DFT results

Q: What does scalar-relativistic r2SCAN give for the isolated neutral V–Rh diatomic system (lowest electronic state found, classical scattering, repulsive part of the potential, Rh projectile on a stationary V target, lab-frame energy) (remark: not checked against measurements)?
A: The nuclear stopping cross section at 302 eV is 487 eV Å², the nuclear stopping cross section at 906 eV is 950 eV Å², the nuclear stopping cross section at 3020 eV is 1810 eV Å² and the nuclear stopping cross section at 9060 eV is 2830 eV Å².

Q: What does scalar-relativistic r2SCAN give for an isolated pair of neutral H and Mn atoms (lowest electronic state found, classical scattering by the repulsive part of the potential, Mn striking H at rest, by laboratory energy) (remark: not checked against measurements)?
A: The nuclear stopping cross section at 5550 eV is 151 eV Å², the nuclear stopping cross section at 16651 eV is 208 eV Å², the nuclear stopping cross section at 55502 eV is 234 eV Å² and the nuclear stopping cross section at 166506 eV is 197 eV Å².

Task: estimate the scalar-relativistic r2SCAN result for the isolated neutral Ar–K diatomic system (lowest electronic state found, classical scattering, repulsive part of the potential, Ar projectile on a stationary K target, lab-frame energy) (remark: not checked against measurements).
Answer: nuclear stopping cross section at 202 eV 383 eV Å², nuclear stopping cross section at 607 eV 628 eV Å², nuclear stopping cross section at 2022 eV 927 eV Å² and nuclear stopping cross section at 6065 eV 1200 eV Å²

Q: What does scalar-relativistic r2SCAN give for an isolated pair of neutral V and Rb atoms (lowest electronic state found, classical scattering by the repulsive part of the potential, V striking Rb at rest, by laboratory energy) (remark: not checked against measurements)?
A: The nuclear stopping cross section at 160 eV is 306 eV Å², the nuclear stopping cross section at 479 eV is 556 eV Å², the nuclear stopping cross section at 1596 eV is 960 eV Å² and the nuclear stopping cross section at 4788 eV is 1410 eV Å².

Q: What does scalar-relativistic r2SCAN give for the isolated neutral Na–K diatomic system (lowest electronic state found, classical scattering, repulsive part of the potential, Na projectile on a stationary K target, lab-frame energy) (remark: not checked against measurements)?
A: The nuclear stopping cross section at 159 eV is 217 eV Å², the nuclear stopping cross section at 476 eV is 330 eV Å², the nuclear stopping cross section at 1588 eV is 505 eV Å² and the nuclear stopping cross section at 4764 eV is 616 eV Å².

Q: What does scalar-relativistic r2SCAN give for the isolated neutral Ru–Cd diatomic system (lowest electronic state found, classical scattering, repulsive part of the potential, Cd projectile on a stationary Ru target, lab-frame energy) (remark: not checked against measurements)?
A: The nuclear stopping cross section at 211 eV is 538 eV Å², the nuclear stopping cross section at 634 eV is 1020 eV Å², the nuclear stopping cross section at 2112 eV is 1940 eV Å² and the nuclear stopping cross section at 6337 eV is 3210 eV Å².

Q: What does scalar-relativistic r2SCAN give for the isolated neutral Be–Fe diatomic system (lowest electronic state found, classical scattering, repulsive part of the potential, Be projectile on a stationary Fe target, lab-frame energy) (remark: not checked against measurements)?
A: The nuclear stopping cross section at 116 eV is 45.2 eV Å², the nuclear stopping cross section at 348 eV is 73.2 eV Å², the nuclear stopping cross section at 1161 eV is 102 eV Å² and the nuclear stopping cross section at 3484 eV is 121 eV Å².

Task: estimate the scalar-relativistic r2SCAN result for the isolated neutral K–Rb diatomic system (lowest electronic state found, classical scattering, repulsive part of the potential, Rb projectile on a stationary K target, lab-frame energy) (remark: not checked against measurements).
Answer: nuclear stopping cross section at 319 eV 629 eV Å², nuclear stopping cross section at 956 eV 1060 eV Å², nuclear stopping cross section at 3186 eV 1670 eV Å² and nuclear stopping cross section at 9558 eV 2410 eV Å²

Task: estimate the scalar-relativistic r2SCAN result for an isolated pair of neutral Kr and Pt atoms (lowest electronic state found, classical scattering by the repulsive part of the potential, Kr striking Pt at rest, by laboratory energy) (remark: not checked against measurements).
Answer: nuclear stopping cross section at 143 eV 298 eV Å², nuclear stopping cross section at 429 eV 588 eV Å², nuclear stopping cross section at 1430 eV 1130 eV Å² and nuclear stopping cross section at 4289 eV 1870 eV Å²

Task: estimate the scalar-relativistic r2SCAN result for the isolated neutral P–Lu diatomic system (lowest electronic state found, classical scattering, repulsive part of the potential, P projectile on a stationary Lu target, lab-frame energy) (remark: not checked against measurements).
Answer: nuclear stopping cross section at 118 eV 118 eV Å², nuclear stopping cross section at 353 eV 219 eV Å², nuclear stopping cross section at 1177 eV 379 eV Å² and nuclear stopping cross section at 3531 eV 582 eV Å²

Q: What does scalar-relativistic r2SCAN give for an isolated pair of neutral Ge and Hg atoms (lowest electronic state found, classical scattering by the repulsive part of the potential, Ge striking Hg at rest, by laboratory energy) (remark: not checked against measurements)?
A: The nuclear stopping cross section at 136 eV is 257 eV Å², the nuclear stopping cross section at 409 eV is 505 eV Å², the nuclear stopping cross section at 1362 eV is 950 eV Å² and the nuclear stopping cross section at 4086 eV is 1580 eV Å².

Q: What does scalar-relativistic r2SCAN give for the isolated neutral B–Pb diatomic system (lowest electronic state found, classical scattering, repulsive part of the potential, Pb projectile on a stationary B target, lab-frame energy) (remark: not checked against measurements)?
A: The nuclear stopping cross section at 2017 eV is 548 eV Å², the nuclear stopping cross section at 6050 eV is 945 eV Å², the nuclear stopping cross section at 20167 eV is 1520 eV Å² and the nuclear stopping cross section at 60502 eV is 2050 eV Å².

Task: estimate the scalar-relativistic r2SCAN result for the isolated neutral Cr–As diatomic system (lowest electronic state found, classical scattering, repulsive part of the potential, As projectile on a stationary Cr target, lab-frame energy) (remark: not checked against measurements).
Answer: nuclear stopping cross section at 244 eV 443 eV Å², nuclear stopping cross section at 732 eV 814 eV Å², nuclear stopping cross section at 2441 eV 1380 eV Å² and nuclear stopping cross section at 7323 eV 2090 eV Å²

Q: What does scalar-relativistic r2SCAN give for the isolated neutral K–Se diatomic system (lowest electronic state found, classical scattering, repulsive part of the potential, Se projectile on a stationary K target, lab-frame energy) (remark: not checked against measurements)?
A: The nuclear stopping cross section at 302 eV is 537 eV Å², the nuclear stopping cross section at 906 eV is 945 eV Å², the nuclear stopping cross section at 3020 eV is 1520 eV Å² and the nuclear stopping cross section at 9059 eV is 2230 eV Å².

Task: estimate the scalar-relativistic r2SCAN result for the isolated neutral H–Cl diatomic system (lowest electronic state found, classical scattering, repulsive part of the potential, H projectile on a stationary Cl target, lab-frame energy) (remark: not checked against measurements).
Answer: nuclear stopping cross section at 103 eV 4.05 eV Å², nuclear stopping cross section at 309 eV 4.96 eV Å², nuclear stopping cross section at 1028 eV 4.61 eV Å² and nuclear stopping cross section at 3085 eV 3.59 eV Å²

Task: estimate the scalar-relativistic r2SCAN result for an isolated pair of neutral W and Hg atoms (lowest electronic state found, classical scattering by the repulsive part of the potential, W striking Hg at rest, by laboratory energy) (remark: not checked against measurements).
Answer: nuclear stopping cross section at 192 eV 551 eV Å², nuclear stopping cross section at 575 eV 1080 eV Å², nuclear stopping cross section at 1916 eV 2150 eV Å² and nuclear stopping cross section at 5749 eV 3790 eV Å²

Task: estimate the scalar-relativistic r2SCAN result for the isolated neutral V–Mn diatomic system (lowest electronic state found, classical scattering, repulsive part of the potential, Mn projectile on a stationary V target, lab-frame energy) (remark: not checked against measurements).
Answer: nuclear stopping cross section at 208 eV 285 eV Å², nuclear stopping cross section at 624 eV 545 eV Å², nuclear stopping cross section at 2078 eV 1020 eV Å² and nuclear stopping cross section at 6235 eV 1550 eV Å²

Task: estimate the scalar-relativistic r2SCAN result for an isolated pair of neutral Al and Ta atoms (lowest electronic state found, classical scattering by the repulsive part of the potential, Ta striking Al at rest, by laboratory energy) (remark: not checked against measurements).
Answer: nuclear stopping cross section at 771 eV 678 eV Å², nuclear stopping cross section at 2312 eV 1220 eV Å², nuclear stopping cross section at 7706 eV 2070 eV Å² and nuclear stopping cross section at 23119 eV 3150 eV Å²

Q: What does scalar-relativistic r2SCAN give for the isolated neutral In–La diatomic system (lowest electronic state found, classical scattering, repulsive part of the potential, In projectile on a stationary La target, lab-frame energy) (remark: not checked against measurements)?
A: The nuclear stopping cross section at 183 eV is 530 eV Å², the nuclear stopping cross section at 548 eV is 996 eV Å², the nuclear stopping cross section at 1827 eV is 1880 eV Å² and the nuclear stopping cross section at 5480 eV is 3040 eV Å².

Task: estimate the scalar-relativistic r2SCAN result for the isolated neutral H–Al diatomic system (lowest electronic state found, classical scattering, repulsive part of the potential, H projectile on a stationary Al target, lab-frame energy) (remark: not checked against measurements).
Answer: nuclear stopping cross section at 104 eV 4.62 eV Å², nuclear stopping cross section at 311 eV 4.87 eV Å² and nuclear stopping cross section at 1037 eV 4.54 eV Å²

Q: What does scalar-relativistic r2SCAN give for the isolated neutral Zn–Sb diatomic system (lowest electronic state found, classical scattering, repulsive part of the potential, Zn projectile on a stationary Sb target, lab-frame energy) (remark: not checked against measurements)?
A: The nuclear stopping cross section at 154 eV is 309 eV Å², the nuclear stopping cross section at 461 eV is 599 eV Å², the nuclear stopping cross section at 1537 eV is 1100 eV Å² and the nuclear stopping cross section at 4611 eV is 1740 eV Å².

Task: estimate the scalar-relativistic r2SCAN result for the isolated neutral Ti–Zr diatomic system (lowest electronic state found, classical scattering, repulsive part of the potential, Zr projectile on a stationary Ti target, lab-frame energy) (remark: not checked against measurements).
Answer: nuclear stopping cross section at 291 eV 506 eV Å², nuclear stopping cross section at 872 eV 956 eV Å², nuclear stopping cross section at 2906 eV 1720 eV Å² and nuclear stopping cross section at 8717 eV 2540 eV Å²

Task: estimate the scalar-relativistic r2SCAN result for an isolated pair of neutral Ne and Rh atoms (lowest electronic state found, classical scattering by the repulsive part of the potential, Ne striking Rh at rest, by laboratory energy) (remark: not checked against measurements).
Answer: nuclear stopping cross section at 120 eV 103 eV Å², nuclear stopping cross section at 359 eV 181 eV Å², nuclear stopping cross section at 1196 eV 304 eV Å² and nuclear stopping cross section at 3588 eV 429 eV Å²

Q: What does scalar-relativistic r2SCAN give for the isolated neutral Sn–Os diatomic system (lowest electronic state found, classical scattering, repulsive part of the potential, Os projectile on a stationary Sn target, lab-frame energy) (remark: not checked against measurements)?
A: The nuclear stopping cross section at 260 eV is 686 eV Å², the nuclear stopping cross section at 781 eV is 1350 eV Å², the nuclear stopping cross section at 2602 eV is 2590 eV Å² and the nuclear stopping cross section at 7807 eV is 4400 eV Å².

Task: estimate the scalar-relativistic r2SCAN result for the isolated neutral Mn–In diatomic system (lowest electronic state found, classical scattering, repulsive part of the potential, In projectile on a stationary Mn target, lab-frame energy) (remark: not checked against measurements).
Answer: nuclear stopping cross section at 309 eV 603 eV Å², nuclear stopping cross section at 927 eV 1090 eV Å², nuclear stopping cross section at 3090 eV 1930 eV Å² and nuclear stopping cross section at 9270 eV 3090 eV Å²

Q: What does scalar-relativistic r2SCAN give for an isolated pair of neutral Ti and Ga atoms (lowest electronic state found, classical scattering by the repulsive part of the potential, Ga striking Ti at rest, by laboratory energy) (remark: not checked against measurements)?
A: The nuclear stopping cross section at 246 eV is 427 eV Å², the nuclear stopping cross section at 737 eV is 760 eV Å², the nuclear stopping cross section at 2457 eV is 1280 eV Å² and the nuclear stopping cross section at 7370 eV is 1970 eV Å².

Q: What does scalar-relativistic r2SCAN give for the isolated neutral V–Br diatomic system (lowest electronic state found, classical scattering, repulsive part of the potential, Br projectile on a stationary V target, lab-frame energy) (remark: not checked against measurements)?
A: The nuclear stopping cross section at 257 eV is 483 eV Å², the nuclear stopping cross section at 771 eV is 884 eV Å², the nuclear stopping cross section at 2569 eV is 1500 eV Å² and the nuclear stopping cross section at 7706 eV is 2210 eV Å².

Task: estimate the scalar-relativistic r2SCAN result for the isolated neutral Zr–I diatomic system (lowest electronic state found, classical scattering, repulsive part of the potential, I projectile on a stationary Zr target, lab-frame energy) (remark: not checked against measurements).
Answer: nuclear stopping cross section at 239 eV 674 eV Å², nuclear stopping cross section at 717 eV 1240 eV Å², nuclear stopping cross section at 2391 eV 2220 eV Å² and nuclear stopping cross section at 7173 eV 3570 eV Å²

Q: What does scalar-relativistic r2SCAN give for the isolated neutral B–Re diatomic system (lowest electronic state found, classical scattering, repulsive part of the potential, B projectile on a stationary Re target, lab-frame energy) (remark: not checked against measurements)?
A: The nuclear stopping cross section at 106 eV is 27.6 eV Å², the nuclear stopping cross section at 317 eV is 48.6 eV Å², the nuclear stopping cross section at 1058 eV is 78.5 eV Å² and the nuclear stopping cross section at 3174 eV is 108 eV Å².

Q: What does scalar-relativistic r2SCAN give for the isolated neutral Rb–Pd diatomic system (lowest electronic state found, classical scattering, repulsive part of the potential, Pd projectile on a stationary Rb target, lab-frame energy) (remark: not checked against measurements)?
A: The nuclear stopping cross section at 225 eV is 514 eV Å², the nuclear stopping cross section at 674 eV is 1010 eV Å², the nuclear stopping cross section at 2245 eV is 1910 eV Å² and the nuclear stopping cross section at 6735 eV is 2990 eV Å².

Task: estimate the scalar-relativistic r2SCAN result for an isolated pair of neutral Cl and W atoms (lowest electronic state found, classical scattering by the repulsive part of the potential, W striking Cl at rest, by laboratory energy) (remark: not checked against measurements).
Answer: nuclear stopping cross section at 619 eV 692 eV Å², nuclear stopping cross section at 1856 eV 1290 eV Å², nuclear stopping cross section at 6186 eV 2290 eV Å² and nuclear stopping cross section at 18558 eV 3540 eV Å²

Task: estimate the scalar-relativistic r2SCAN result for the isolated neutral Cd–In diatomic system (lowest electronic state found, classical scattering, repulsive part of the potential, Cd projectile on a stationary In target, lab-frame energy) (remark: not checked against measurements).
Answer: nuclear stopping cross section at 198 eV 538 eV Å², nuclear stopping cross section at 594 eV 1050 eV Å², nuclear stopping cross section at 1979 eV 1950 eV Å² and nuclear stopping cross section at 5937 eV 3200 eV Å²